DFT results

Within rev-vdW-DF2, a V(Te)^0 center (site 3 of 3) in ordered MoSe0.5Te1.5 in No. 11 (24-atom cell, chemical potentials of the pure elements) is found to have a defect formation energy of 2.11 eV. Within PBEsol, a V(Si)^0 center (site 5 of 5) in SnSi5 in No. 164 (Si-rich limit, 36-atom supercell) is found to have a defect formation energy of 0.76 eV. Within optB88-vdW, a V(Sr)^0 center in cubic Laves phase SrRh2 (Sr-rich limit, 24-atom supercell) (remark: doubtful: it includes the strain energy of another functional's geometry) is found to have a defect formation energy of 2.63 eV. A Ru(Ni)^0 center in RuNiAl3 in No. 107 (25-atom cell, chemical potentials of the pure elements) was studied in r2SCAN (remark: doubtful: it includes the strain energy of another functional's geometry), where its defect formation energy equals -0.45 eV.